Simulation summary

[r²SCAN] Ni solute at the Σ5(310)[001] STGB in fcc Cu, substitutional at a Cu site 2.1 Å from the GB plane, one solute per 0.81 nm² (remark: this method missed its lab check): E_seg relative to a substitutional site in bulk Cu (negative if bound) = 0.04 eV
[optB88-vdW//rev-vdW-DF2] SiHF3(ads) → SiF3(ads) + H(ads) on Si-terminated NiSi2(111) (remark: the same calculation in rev-vdW-DF2 missed its lab check): barrier height from the adsorbed reactant to the transition state = 0.67 eV, transition-state energy referenced to the vapor-phase reactant = 0.40 eV
[r²SCAN] lanthanum-doped Hf0.5Zr0.5O2 in the polar Pca2_1 phase, La on 12.5% of cation sites with compensating V_O on 3.12% of O sites, (001)-oriented film at 0% biaxial strain, single Hf14Zr14La4O62 special quasirandom structure (remark: not checked against measurements): unit-cell parameter a = 5.308 Å, unit-cell parameter b = 5.125 Å, lattice constant c = 5.173 Å
[PBE0-D3(BJ)/SMD//B3LYP-D4] Si nitride Si-N scission by H3PO4 (Si(OH)3-N(SiH3)2 cluster, aqueous phase), 3 additional explicit water molecules, 1 M etchant, associative mechanism (remark: this method missed its lab check): Gibbs free energy of the reactant complex relative to the separated reactants at 25 °C = 22.2 kJ/mol, activation free energy from the separated reactants to the first transition state (Si–O bond formation) at 25 °C = 73.6 kJ/mol, ΔG(INT) vs. separated reactants (adduct, 25 °C) = 32.7 kJ/mol, ΔG_TS2 relative to the free reactants (Si-N breaking, T = 25 °C) = 34.3 kJ/mol, Gibbs energy ΔG of the post-reactive complex relative to the reactants at infinite separation (25 °C) = -7.8 kJ/mol
[GGA-PBEsol] polar orthorhombic (Pca21) ZrO2 with Y on 6.25% of the cation sites and Ta on 6.25% of the cation sites, (001) film at 0% biaxial strain, one quasi-random Zr28Y2Ta2O64 cell, single domain, axis 1 the long one and 3 along the polarization as counted from fluorite (remark: not checked against measurements): stiffness matrix element C44 = 80 GPa, stiffness matrix element C55 = 82 GPa, stiffness matrix element C66 = 118 GPa
[r²SCAN] S segregated to the coincidence interface between Cu(001) and TiN(001), Γ = 1/0.83 atoms/nm², 13:9 interface supercell, twisted by 33.7°, TiN lattice strained 1.5% and 1.5% (remark: this method missed its lab check; an idealized interface, with no sites tried inside the TiN): Rice-Wang embrittlement energy per solute atom, signed negative for embrittlers and positive for cohesion enhancers, solute ending up on the TiN fracture surface = -0.18 eV, change in work of separation per unit area, solute on the TiN fracture surface = -0.03 J m-2
[r²SCAN] coincidence interface of CoAl(110) with Si-terminated 3C-SiC(111), 8:11 coincidence cell, rotation angle 12.4°, SiC strained by 3.1% and -3.3% (remark: not checked against measurements; an idealized interface; the interface was relaxed in a higher electronic state; its electronic or magnetic state is unsure): work of separation on the CoAl side of the interface, with the CoAl interfacial layer left behind = 3.91 J m-2
[HSE06-D3(BJ)//r²SCAN+rVV10] α-cristobalite SiO2(101) with 4.9 single Si-OH groups per nm², reaction Hf-O-H* + SiH(NMe2)3 → Hf-O-SiH(NMe2)2* + HNMe2 (next cycle's ligand exchange; following O-H* + HfCl4 → O-HfCl3* + HCl and then O-HfCl3* + H2O → O-HfCl2(OH)* + HCl and then O-HfCl2(OH)* + H2O → O-HfCl(OH)2* + HCl and then O-HfCl(OH)2* + H2O → O-Hf(OH)3* + HCl; the grafted Hf is bonded to one O and one OH of the surface), 1.63 nm² surface cell (remark: not checked against measurements): E_ads before reaction (negative = bound) = -1.17 eV, reaction energy ΔE, separated reactants → separated products = -1.13 eV, reaction energy ΔE, separated reactants → separated products, at the most favorable site found = -1.38 eV, product-complex energy relative to the separated reactants (products adsorbed, not yet desorbed) = -1.64 eV, energy required to desorb the gaseous product = 0.50 eV
[HSE06-D3(BJ)//r²SCAN+rVV10] fluorinated monoclinic ZrO2(-111) surface at a F coverage of 18.0 nm⁻², ligand transfer F* + BCl3 → Cl* + BFCl2, which hands Cl to a top Zr atom (originally bonded to 5 F and 3 O), 1.33 nm² surface cell (remark: not checked against measurements; the starting site has a lower form; the surface is metastable, as it has a lower form): E_ads before reaction (negative = bound) = -0.52 eV, overall reaction energy, separated reactants to separated products = -0.26 eV, final-state energy before desorption, relative to the separated reactants = -0.07 eV
[B2GP-PLYP-D3(BJ)//ωB97X-D3(BJ)] gas-phase dissociation GeCl(OEt) → GeCl + OEt (remark: not checked against measurements; a structure keeps a stray imaginary mode): bond dissociation energy (BDE) at 0 K = 4.00 eV
[PBE0-D3(BJ)//ωB97X-D3(BJ)] dissociation of gaseous Ir(CO) into Ir and CO (remark: not checked against measurements): bond dissociation energy (BDE) at 0 K = 2.82 eV
[r²SCAN+rVV10] (2×1)-reconstructed Si(100) carrying one H on every dimer atom, etch step (*Ge)2(*GeH)SiH + H2O2(g) → (*Ge)(*GeH)SiH(OH) + *Ge(OH) (H2O2 breaking the Si-Ge back bond; Ge in place of three of the site's Si neighbours), 1.18 nm² surface cell (remark: not checked against measurements): E_ads before reaction (negative = bound) = -0.30 eV, reaction energy from the separated reactants to the product = -3.74 eV
[RPBE//r²SCAN+rVV10] uncovered amorphous HfO2 surface, ligand transfer O* + SF4 → O-SF3* + F*, which hands F to a top Hf atom (originally bonded to 5 O), 1.19 nm² surface cell (remark: not checked against measurements; one patch of a glass that a learned potential made): reaction energy from the separated reactants to the product = -1.65 eV
[one-shot HSE06 on r²SCAN+rVV10 orbitals and geometries] freestanding (100)-oriented rutile TiO2 (P42/mnm) film 6 cation layers thick, uncapped, biaxial strain: +2% (remark: not checked against measurements; these methods wrongly put other TiO2 phases below rutile): energy relative to the bulk rutile (P42/mnm) phase without strain = 236.2 meV per cation, energy of the equally strained crystal that it was cut from relative to the bulk rutile (P42/mnm) phase without strain = 35.1 meV per cation
[r²SCAN] amorphous mixed oxide of indium, gallium and zinc in the atomic proportions 1:1:4, O atom (bonded to 1 In and 3 Zn; 2.87 Å from the defect) at an O vacancy (charge +2; the missing O was bonded to 2 In, 1 Ga and 1 Zn; nearest metals In at 1.9 Å, Zn at 2.0 Å, Ga at 2.4 Å, In at 2.6 Å and Zn at 3.2 Å) (remark: such values missed their lab check; a learned potential made the glass; the sign means little, as η is near 1): ¹⁷O quadrupole coupling constant (C_Q) = 2.58 MHz, η (EFG) = 0.90
[GGA-PBEsol] Ruddlesden-Popper Sr3Sn2O7, stress-free, space group Cmc21, the ideal Ruddlesden-Popper cell's axes a ≤ b, single domain at 0 K and fixed strain (remark: not checked against measurements): static dielectric constant along a = 17.7, b-axis static dielectric constant = 17.7, static permittivity εc = 13.2